low-cristobalite SiO₂(101) (single-silanol coverage: 4.9 nm⁻²), band of the symmetric In-C stretch of CH3 bonded to In (one mode per cell) at the reacting site after the step Hf-O-H* + InMe3 → Hf-O-InMe2* + CH4 (earlier: HfCl4 binds at O-H and loses Cl as HCl, then H2O replaces the grafted group's Cl with OH, releasing HCl (three times)), 1.6 nm² cell | PBEsol (remark: the product may have lower forms) | mean length of the stretching bonds: 2.130 Å